Calculated properties

Ti2Si3C3Sn2 [R3m, #160]
functional: DFT (LDA)
E_form: 0.30 eV atom⁻¹

Hf4CdAlC2 [P-6m2, #187]
functional: DFT-PBE
E_form: -0.66 eV atom⁻¹